Computed values

When NaAg2CeBr6 (R3) is calculated with r2SCAN+U, the formation energy per atom is -1.42 eV atom⁻¹.

When Nb4BC2 (Cmcm) is calculated with DFT (r2SCAN), the stiffness coefficient c11 is 457 GPa, the stiffness coefficient c12 is 174 GPa, the stiffness coefficient c13 is 144 GPa, the stiffness coefficient c22 is 400 GPa, the stiffness coefficient c23 is 202 GPa and the stiffness coefficient c33 is 452 GPa.